Calculated properties

* monoclinic LiTa2NbO8 (C2): HSE06 (remark: doubtful: it includes the strain energy of another functional's geometry) energy of mixing from LiTa3O8 and LiNb3O8 in the C2/c structure -2.796 meV/atom